DFT results

compound & system & method & remark & lower bound on the orders of magnitude by which uptake is faster on W(110) than on Si3N4 at 150 °C & lower bound on the orders of magnitude by which uptake is faster on W(110) than on Si3N4 at 250 °C & upper bound for the uptake rate on W(110) relative to that on Si3N4, as log10, at 150 °C & upper bound for the uptake rate on W(110) relative to that on Si3N4, as log10, at 250 °C \\
\hline
bare W(110) versus amorphous Si3N4 with surface densities of 4.3 nm⁻² NH2 and 4.3 nm⁻² NH & initial uptake of tetrakis(dimethylamido)hafnium after the inhibitor methanesulfonic acid (100 Pa; a layer with a one-molecule gap in each cell wherever it stays), precursor pressure of 10 Pa & transition-state theory on r2SCAN+rVV10 (no better than guessing on published processes) & this method missed its lab check on sticking probabilities; first steps on ideal surfaces, not a film's selectivity; one patch of a glass that a learned potential made; the limits are for a further step that takes 1 s or no time; the slab has a lower form; this approach missed its lab check on selectivity; uptake on Si3N4 is rough; uptake on W(110) is rough & -14.1 & -13.7 & -4.3 & -3.3 \\